First-principles data

| compound | symmetry | functional | shear modulus (Hill average) [GPa] | Young's modulus (Hill average) [GPa] | elastic constant C11 [GPa] | elastic constant C12 [GPa] | elastic constant C13 [GPa] |
|---|---|---|---|---|---|---|---|
| trigonal sodium lithium hafnium fluoride NaLiHfF₆ | #149 | PBEsol | 26.99 | 68.66 | 76.88 | 29.58 | 37.74 |